{"formula": "rock salt Al0.75Sc0.25N with B on 8.33% of the cation sites", "case": "stress-free, one quasi-random Al32Sc12B4N48 cell", "xc": "HSE06 on r²SCAN+rVV10 geometries", "remark": "not checked against measurements", "VBO vs. wurtzite phase, anion-site alignment [eV]": -0.06, "lowest unoccupied level relative to that of the wurtzite phase, aligned at the anions [eV]": -0.32}
{"formula": "cubic zinc-blende GaN with 8.33% of the cations substituted by Ca and 8.33% by Ti", "case": "no applied stress, one SQS realization with cell contents Ga₄₀Ca₄Ti₄N₄₈", "xc": "HSE06 on r²SCAN+rVV10 geometries", "remark": "not checked against measurements", "VBO vs. wurtzite phase, anion-site alignment [eV]": 0.18, "lowest unoccupied level relative to that of the wurtzite phase, aligned at the anions [eV]": -0.02}
{"formula": "h-BN-like Al₀.₇₅Sc₀.₂₅N with 16.7% La substitution on the cation sublattice, layers constrained to be planar", "case": "no applied stress, one SQS realization with cell contents Al₂₈Sc₁₂La₈N₄₈", "xc": "HSE06 on r²SCAN+rVV10 geometries", "remark": "not checked against measurements", "VBO vs. wurtzite phase, anion-site alignment [eV]": 0.50, "lowest unoccupied level relative to that of the wurtzite phase, aligned at the anions [eV]": -0.45}
{"formula": "zinc blende GaN with Zn on 16.7% of the cation sites and Nb on 8.33% of the cation sites", "case": "stress-free, one quasi-random Ga36Zn8Nb4N48 cell", "xc": "HSE06 on r²SCAN+rVV10 geometries", "remark": "not checked against measurements", "VBO vs. wurtzite phase, anion-site alignment [eV]": 0.28, "lowest unoccupied level relative to that of the wurtzite phase, aligned at the anions [eV]": -0.48}